Simulation summary

According to r2SCAN+rVV10, non-crystalline Si20.7Sr8Zr5.5Al2.2O63.6 (remark: a learned potential made the glass) has an average Born effective charge of Al of 2.71 e, an average Born effective charge of O of -1.83 e, an average Born effective charge of Si of 3.23 e, an average Born effective charge of Sr of 2.47 e and an average Born effective charge of Zr of 4.49 e.
According to r2SCAN+rVV10, amorphous Zn79Al21 oxide (remark: a learned potential made the glass) has an average Born effective charge of Al of 2.66 e, an average Born effective charge of O of -1.97 e and an average Born effective charge of Zn of 2.05 e.
At the r2SCAN+rVV10 level, non-crystalline Ga17.7Si9.5W6.8O66 (remark: a learned potential made the glass; the cells have voids) shows an average Born effective charge of Ga of 2.95 e, an average Born effective charge of O of -1.75 e, an average Born effective charge of Si of 3.32 e and an average Born effective charge of W of 4.64 e.
According to r2SCAN+rVV10, non-crystalline In26.8Ga13.2O60 (remark: a learned potential made the glass) has an average Born effective charge of Ga of 2.95 e, an average Born effective charge of In of 3.24 e and an average Born effective charge of O of -2.10 e.
According to r2SCAN+rVV10, amorphous Ge5S81Te14 (remark: a learned potential made the glass) has an average Born effective charge of Ge of 2.72 e, an average Born effective charge of S of -0.38 e and an average Born effective charge of Te of 1.32 e.
According to r2SCAN+rVV10, non-crystalline Si–B–O–N (39.4 at.% Si, 2.1 at.% B, 11.7 at.% O and 46.8 at.% N) (remark: a learned potential made the glass) has an average Born effective charge of B of 2.12 e, an average Born effective charge of N of -2.36 e, an average Born effective charge of O of -1.99 e and an average Born effective charge of Si of 3.29 e.
According to r2SCAN+rVV10, non-crystalline Zr31.6Sc2O66.3 (remark: a learned potential made the glass) has an average Born effective charge of O of -2.59 e, an average Born effective charge of Sc of 3.82 e and an average Born effective charge of Zr of 5.18 e.
At the r2SCAN+rVV10 level, non-crystalline Zn16.4Sn12.1Zr8.6In2O60.9 (remark: a learned potential made the glass) shows an average Born effective charge of In of 3.38 e, an average Born effective charge of O of -2.22 e, an average Born effective charge of Sn of 4.08 e, an average Born effective charge of Zn of 2.22 e and an average Born effective charge of Zr of 4.92 e.
At the r2SCAN+rVV10 level, non-crystalline SbTeSe (atomic ratio Sb:Te:Se = 47:24:29) (remark: a learned potential made the glass) shows an average Born effective charge of Sb of 2.71 e, an average Born effective charge of Se of -2.57 e and an average Born effective charge of Te of -2.16 e.
According to r2SCAN+rVV10, non-crystalline BCN:H (38 at.% B, 31 at.% C, 20 at.% N and 11 at.% H, density 3.148 g/cm³) (remark: a learned potential made the glass; the glass is under strong stress) has an average Born effective charge of B of 1.62 e, an average Born effective charge of C of -0.70 e, an average Born effective charge of H of 0.12 e and an average Born effective charge of N of -2.06 e.
According to r2SCAN+rVV10, amorphous Zn2SnO4 (remark: a learned potential made the glass) has an average Born effective charge of O of -2.06 e, an average Born effective charge of Sn of 3.95 e and an average Born effective charge of Zn of 2.16 e.
According to r2SCAN+rVV10, non-crystalline SiN0.786 (density 2.608 g/cm³) (remark: a learned potential made the glass) has an average Born effective charge of N of -2.88 e and an average Born effective charge of Si of 2.26 e.
At the r2SCAN+rVV10 level, non-crystalline Si17Ba10.3Nb8.1O64.6 (remark: a learned potential made the glass) shows an average Born effective charge of Ba of 2.74 e, an average Born effective charge of Nb of 4.76 e, an average Born effective charge of O of -1.91 e and an average Born effective charge of Si of 3.29 e.
According to r2SCAN+rVV10, amorphous Ti51Nb32Ta17 oxide (remark: a learned potential made the glass) has an average Born effective charge of Nb of 6.39 e, an average Born effective charge of O of -2.63 e, an average Born effective charge of Ta of 6.60 e and an average Born effective charge of Ti of 5.36 e.
According to r2SCAN+rVV10, non-crystalline Hf22.7Al9.4Si2.8O65.1 (remark: a learned potential made the glass) has an average Born effective charge of Al of 3.02 e, an average Born effective charge of Hf of 4.84 e, an average Born effective charge of O of -2.27 e and an average Born effective charge of Si of 3.45 e.
At the r2SCAN+rVV10 level, Si-Ca-Y-O glass (cation ratio Si:Ca:Y = 56:32:12) (remark: a learned potential made the glass) shows an average Born effective charge of Ca of 2.38 e, an average Born effective charge of O of -1.82 e, an average Born effective charge of Si of 3.11 e and an average Born effective charge of Y of 3.59 e.
At the r2SCAN+rVV10 level, non-crystalline Si23Al7.4B5O64.6 (remark: a learned potential made the glass; the cells have voids) shows an average Born effective charge of Al of 2.67 e, an average Born effective charge of B of 2.18 e, an average Born effective charge of O of -1.61 e and an average Born effective charge of Si of 3.19 e.
According to r2SCAN+rVV10, non-crystalline InGeSbSe (atomic ratio In:Ge:Sb:Se = 16:25:11:48) (remark: a learned potential made the glass) has an average Born effective charge of Ge of 1.90 e, an average Born effective charge of In of 3.22 e, an average Born effective charge of Sb of 1.04 e and an average Born effective charge of Se of -2.34 e.
At the r2SCAN+rVV10 level, non-crystalline Hf18.4Si11.2Al4.4O65.9 (remark: a learned potential made the glass) shows an average Born effective charge of Al of 2.89 e, an average Born effective charge of Hf of 4.66 e, an average Born effective charge of O of -2.08 e and an average Born effective charge of Si of 3.43 e.
At the r2SCAN+rVV10 level, non-crystalline InSiTeSe (atomic ratio In:Si:Te:Se = 14:29:38:19) (remark: a learned potential made the glass) shows an average Born effective charge of In of 2.35 e, an average Born effective charge of Se of -1.66 e, an average Born effective charge of Si of 1.67 e and an average Born effective charge of Te of -1.30 e.
At the r2SCAN+rVV10 level, non-crystalline Ge2Si5Se3 (remark: a learned potential made the glass) shows an average Born effective charge of Ge of 0.59 e, an average Born effective charge of Se of -1.60 e and an average Born effective charge of Si of 0.71 e.
At the r2SCAN+rVV10 level, amorphous B50Si50 oxynitride with 30% N (remark: a learned potential made the glass; the cells have voids) shows an average Born effective charge of B of 2.08 e, an average Born effective charge of N of -1.92 e, an average Born effective charge of O of -1.67 e and an average Born effective charge of Si of 3.22 e.
According to r2SCAN+rVV10, amorphous Si75Na25 oxide (remark: a learned potential made the glass) has an average Born effective charge of Na of 1.09 e, an average Born effective charge of O of -1.61 e and an average Born effective charge of Si of 3.13 e.
At the r2SCAN+rVV10 level, non-crystalline GeAsSe (atomic ratio Ge:As:Se = 17:28:55) (remark: a learned potential made the glass) shows an average Born effective charge of As of 1.10 e, an average Born effective charge of Ge of 2.33 e and an average Born effective charge of Se of -1.29 e.